crystal  symmetry  case  functional  remark  result
pristine α-Al₂O₃(11̄02)  -  ordered monolayer of the alcohol C12H26O (R-OH → RO* + H*, R = dodecyl, H* on a surface anion), packing density 2.74 molecules/nm², 2 per supercell  optB88-vdW on rev-vdW-DF2 geometries  this kind of calculation missed its lab check; such changes were mostly too negative  change in work function on coating (the step in the vacuum level, with no band bending) -0.69 eV
amorphous SiO2 with 1.4 free OH per nm²  -  one impact of a neutral 25 eV Ne atom, incident along the normal, aimed at a point 0.1 Å from the highest Si atom, on a line that passes 1.28 Å from O at the top and 1.96 Å from H 0.1 Å above the top, slab at 0 K  r2SCAN molecular dynamics  one trajectory, not a mean; a learned potential made the glass  greatest depth of the Ne (below the host's highest atom, negative above it) -0.08 Å; closest approach of the projectile to any H atom 2.13 Å; closest approach of the projectile to any O atom 1.60 Å; closest approach of the projectile to any Si atom 1.25 Å
substrate-free 1L 2H-WS₂ with one Zn adatom  -  -  DFT-HSE06  not checked against measurements  binding energy of the free neutral atom to the sheet (positive if bound) 0.03 eV
MgZnSe₂  P4̄m2  chlorine-for-selenium substitution, ordered phase of the alloy  DD-RSH-CAM  -  distance from the Cl atom to its nearest neighbour, Mg (charge -1) 2.38 Å; displacement of the Cl atom from the lattice site (charge -1) 0.81 Å
wurtzite AlN  P63mc  Mg on Al's site next to Zn on Al's site, charge -1, spin 1/2, about Cs symmetry, nucleus: N with 4 Al at 1.88 to 1.90 Å, 2.95 Å from the atom with the most spin, mean of 2 alike  DFT-HSE06  the sign means little, as η is near 1  quadrupole coupling eQVzz/h of ¹⁴N 0.10 MHz; field-gradient asymmetry η 0.92
Si₀.₅Ge₀.₅(100)-2×1 passivated with one chlorine atom per dimer atom  -  one impact of a neutral 15 eV Ar atom, 0° incidence, line of flight 0.53 Å from Cl located 2.0 Å above the top and 1.22 Å from Ge located at the top, surface temperature 0 K, depths relative to the host's highest atom, below positive  r2SCAN molecular dynamics  one trajectory, not a mean  depth of the projectile (at 60.1 fs) -3.29 Å; depth of the projectile (at 74.8 fs) -3.47 Å; depth of the projectile (at 92.8 fs) -3.79 Å; depth of the projectile (at 107.8 fs) -4.14 Å; depth of the projectile (at 137.8 fs) -4.93 Å; depth of the projectile (at 152.8 fs) -5.33 Å
clean In₀.₅Ga₀.₅As(110) slab  -  O atom (bonded to C) of intact adsorbed CO, coverage 0.69 × 10¹⁴ cm⁻²  r2SCAN on r2SCAN+rVV10 geometries  the alloy is an ordered stand-in  Bader charge of O (ground state) -1.11 e
HfO₂(1̄11) (monoclinic, clean surface)  -  recoil ejection of Hf from the surface, kick 25° from the outward normal at a random open azimuth to the Hf atom with 6 Hf-O bonds to the surface, 0.91 Å below the highest atom, 1.31 nm² cell at 0 K  r2SCAN+rVV10 on r2SCAN geometries  not checked against measurements  frozen-atom removal energy (to take neutral Hf far away with every atom frozen) 24.94 eV
reaction SiH3CH3* → CH3* + SiH3* on Si-terminated CoSi2(111) precovered with 3.4 (EtCp) per nm²  -  in-plane cell area 1.49 nm²  harmonic transition-state theory on RPBE//rev-vdW-DF2  the layer has a lower arrangement that the search missed; only an estimate, as no saddle converged; the reactant is unbound in this method, so this means little  log10 of the forward rate constant in s⁻¹ (200 °C) -28.8; log10 of the forward rate constant in s⁻¹ (300 °C) -21.7; log10 of the forward rate constant in s⁻¹ (400 °C) -16.7
HfZrO₄ (HZO)  Pc  strontium-for-hafnium substitution, polar orthorhombic phase, Hf and Zr in alternate (001) planes, charge -1, spin 1/2, about C1 symmetry, nucleus: Zr with 7 O at 2.03 to 2.29 Å, 4.01 Å from the atom with the most spin  r2SCAN on HSE06 geometries  this charge is never the stable one; the isotropic part lacks core polarization; in a test radical the isotropic part was over 25% off the all-electron value  axial ⁹¹Zr hyperfine coupling b (A∥ = a + 2b) -5.61 MHz
amorphous Ga-Zn oxide (Ga:Zn = 1:2)  -  Zn atom (bonded to 5 O; 3.61 Å from the defect) at an O vacancy (charge 0; the missing O was bonded to 1 Ga and 2 Zn; nearest metals Ga at 1.5 Å, Zn at 1.5 Å, Zn at 2.1 Å, Ga at 3.2 Å and Zn at 3.4 Å)  DFT-r2SCAN  not checked against measurements; a learned potential made the glass; with the core hole its sign may differ  initial-state Zn 1s binding-energy shift (relative to its element's mean in the defect-free film) -0.13 eV; initial-state Zn 1s binding-energy shift (relative to the same atom without the defect) 0.00 eV
W (tungsten)  Im3̄m  [1̄11] step on the (211) surface, 10-fold coordinated W atom (neighbors within 3.28 Å) on the stepped (312) surface with 6.7 Å wide terraces and unreconstructed single-layer steps  DFT-PBEsol  -  outward displacement from the bulk site (normal to the vicinal surface) -0.09 Å; mean change in its bond lengths from the bulk -1.7 %; centre of its occupied d states (relative to the Fermi level) -2.47 eV